First-principles data

Within HSE06, TiAg2Al [Fm-3m] (remark: without LO-TO splitting) is found to have an ω_max(Γ) of 231 cm^-1.